Computed values

monoclinic Tl3NdBi2S6 in #12
functional: r²SCAN+rVV10
hole effective mass at 12° from [10−1]: 0.80 m_0
hole effective mass at 17° from [101]: 1.0 m_0
hole effective mass along the b axis: 1.2 m_0

monoclinic Mn6O7F5 in #8
functional: r²SCAN+U
valence-band hole effective mass at an angle of 3° to c: 6.4 m_0
hole effective mass along the b axis: 20 m_0
hole effective mass at 3° from the normal to the bc plane: 28 m_0

orthorhombic InSnF5 in #71
functional: r²SCAN
hole effective mass along a: 0.76 m_0
m*h,∥c: 2.1 m_0
hole effective mass along the b axis: 12 m_0

triclinic Cs2Hg3Ge2S8 in #2
functional: r²SCAN+rVV10
hole effective mass at 4° from the a axis: 0.78 m_0
hole effective mass at 21° from [01−1]: 4.5 m_0
hole effective mass at 19° from [011]: 5.2 m_0

K2MgTe2 in Ibam
functional: r²SCAN+rVV10
m*h,∥c: 1.1 m_0
hole effective mass along the b axis: 4.2 m_0
hole effective mass along a: 11 m_0

monoclinic Rb2SrUS4 in #10
functional: r²SCAN+rVV10
hole effective mass along the b axis: 1.1 m_0
hole effective mass at 6° from the a axis: 15 m_0

chalcopyrite AgInSe2 in #122
functional: r²SCAN+rVV10
basal-plane hole effective mass: 0.76 m_0
m*h,∥c: 0.31 m_0

orthorhombic BaSr2S3 in #71
functional: r²SCAN+rVV10
hole effective mass along the b axis: 0.59 m_0
m*h,∥c: 1.2 m_0
hole effective mass along a: 1.2 m_0

rhombohedral Ba8RhAs3Cl4 in #166
functional: r²SCAN+rVV10
basal-plane hole effective mass: 3.6 m_0
m*h,∥c: 7.3 m_0

LaYGeCl2 in P3m1
functional: r²SCAN+rVV10
basal-plane hole effective mass: 1.0 m_0
m*h,∥c: 19 m_0

tetragonal NaBiPd2F8 in #97
functional: r²SCAN
basal-plane hole effective mass: 17 m_0
m*h,∥c: 5.8 m_0

C18H11BrCl2N2O in P-1
functional: r²SCAN+rVV10
hole effective mass along [1−10]: 8.5 m_0
hole effective mass at 6° from [110]: 14 m_0